compound, symmetry, system, method, remark, result, experiment
HfTiS2Se2, P2/m, "sheet, 2 layers", r2SCAN meta-GGA, -, electronic density of states near the Fermi level (within about 0.2 eV) 0.067 states/eV per atom, -
BiSbTe3, -, "neutral Sb-on-Te antisite (Sb_Te) (next to 4 Bi and 2 Sb) in a sheet, 20 atoms/cell", HSE06 hybrid DFT, -, computed HOMO-LUMO gap 0.000 eV, -
monoclinic CdHg2Zn5S8, "Pm, #6", -, PET-OMat-S (machine-learned potential), -, bulk modulus K 60 GPa, -
(11-20)-oriented Ni2In-type MnCoGe surface, -, d_slab = 4.1 Å, GGA-PBEsol, -, net magnetic moment μ 1.43 μB per atom, -
triclinic MnTiSe3, "P1, #1", -, DFT-LDA, -, electronic density of states near the Fermi level (within about 0.4 eV) 0.599 states/eV per atom; maximum site-projected spin moment 4.122 μ_B, -
GaAl2Sb3, Imm2, "(010) surface, 6.5 Å film", r2SCAN meta-GGA, doubtful: it includes the strain energy of another functional's geometry, surface energy σ 0.71 J/m², -
rhombohedral Si5CGe4, "R3m, #160", -, PET-OMAD-S (machine-learned potential), -, E_f 0.24 eV/atom, -
orthorhombic PtPd5Si3, "Amm2, #38", -, GGA-PBEsol, without LO-TO splitting, highest Γ-point phonon frequency 377 cm⁻¹, -
orthorhombic AuTlGa, "Imma, #74", -, GGA-PBE, -, theoretical density 11.63 g/cm³; mean distance to the closest neighbouring atom 2.876 Å; cell length a 6.025 Å; b lattice parameter 6.401 Å; cell parameter along the c axis 6.974 Å; mean separation ⟨d⟩ between thallium and its 15 closest neighbors 3.429 Å, -
Si3C2Ge, C2221, "(110) surface, 4.5 Å film", GGA-PBEsol, doubtful: the gap is so narrow that the bands may be crossed or inverted, computed bandgap 0.04 eV, -
Co9Ag2Cu, Pm, -, GGA-PBEsol, -, net magnetic moment μ 1.20 μB per atom, -
trigonal Ti2S3Se, "P3m1, #156", "neutral vacancy on the Se sublattice (V_Se), 24 atoms/cell", PBE+D3(BJ), "doubtful: the average over energy may be far from the value at the Fermi level itself, and can even change the other way", electronic density of states near the Fermi level (within about 0.4 eV) 0.449 states/eV per atom, -
monoclinic K4HgPAs, "Cm, #8", -, HSE06@PBE, -, computed bandgap 1.49 eV, -
tetragonal Hf4TaC5, "I4/m, #87", -, GGA-PBE, -, electronic density of states near the Fermi level (within about 0.4 eV) 0.185 states/eV per atom, -
Mg3S2Se, R3, -, r2SCAN meta-GGA, -, cell length a 7.075 Å; cell parameter along the c axis 19.69 Å, -
tetragonal TaNbS8, "P422, #89", -, GGA-PBEsol, doubtful, electronic density of states near the Fermi level (within about 0.4 eV) 0.237 states/eV per atom, -
molybdomenite (lead selenite), -, -, MACE-MPA-0 (machine-learned potential), -, E_f -1.20 eV/atom, "formation enthalpy -537.6 kJ/mol (monoclinic, 298 K)"
rhombohedral Bi2SSeTe, "R3m, #160", "atomically thin sheet, 1 ML", optB88-vdW, doubtful, ionization potential (IP) 5.60 eV, -
(100)-oriented alpha-lanthanum dicarbide surface, -, d_slab = 3.9 Å, GGA-PBE, doubtful: it includes the strain energy of another functional's geometry, surface energy σ 0.98 J/m², -
Pd4TeSe3S4, P1, -, GGA-PBEsol, -, mean separation ⟨d⟩ between tellurium and its 3 closest neighbors 2.522 Å, -
trigonal TiPtSe4, "P-3m1, #164", "Sb atom occupying a Pt lattice site (Sb_Pt), on 1 of 6 sublattice sites", PBE+D3(BJ), "doubtful: the average over energy may be far from the value at the Fermi level itself, and can even change the other way", electronic density of states near the Fermi level (within about 0.4 eV) 0.328 states/eV per atom, -
(10-10)-oriented hexagonal CuBi surface, "P6_3/mmc, #194", d_slab = 3.8 Å, GGA-PBEsol, -, mean distance to the closest neighbouring atom 2.626 Å; slab thickness between the outermost nuclei 1.990 Å; minimum atomic pair distance r_min 2.545 Å, -
monoclinic HfCoNiSi2, "C2/m, #12", "neutral vacancy on the Ni sublattice (V_Ni), 30-atom supercell, elemental reference states", PET-OMat-S (machine-learned potential), -, formation energy E_f 1.23 eV, -
monoclinic SnHf3O8, "C2/m, #12", -, GGA-PBE, -, mean separation ⟨d⟩ between hafnium and its 6 closest neighbors 2.098 Å, -
(100)-oriented monoclinic PdCu5 surface, "C2/m, #12", d_slab = 12.7 Å, PET-MAD-S 1.6 (machine-learned potential), -, surface energy σ 1.66 J/m², -
Bi2Sb2SeTe2S3, -, "Si atom occupying a Sb lattice site (Si_Sb) (3-fold site) in a sheet, 25% Si-doped", r2SCAN meta-GGA, -, computed largest spacing between adjacent energy levels near the Fermi level 0.459 eV; computed HOMO-LUMO gap 0.459 eV, -
cubic ZrPtGe, "F-43m, #216", "Ti atom occupying a Zr lattice site (Ti_Zr), on 1 of 8 sublattice sites", GGA-PBEsol, -, substitution energy E_sub 0.54 eV, -
In2AlPAs2, Cm, "(010) surface, 6.3 Å film", r2SCAN meta-GGA, -, ionization potential (IP) 5.43 eV, -
orthorhombic LaYPt4Si4, "Cmmm, #65", "neutral vacancy on the Pt sublattice (V_Pt) (site 1 of 2), 30-atom supercell, elemental reference states", PET-OMat-S (machine-learned potential), -, formation energy E_f 2.90 eV, -
tetragonal HfZrGe2O8, "I-4, #82", -, GGA-PBE, -, E_f -2.53 eV/atom, -
cubic cobalt, "Fd-3m, #227", -, GGA-PBEsol, -, cell length a 6.404 Å, -
monoclinic Al3GaO6, "Cm, #8", "neutral vacancy on the O sublattice (V_O) (site 2 of 6), 40-atom supercell, elemental reference states", MACE-MPA-0 (machine-learned potential), -, formation energy E_f 6.98 eV, -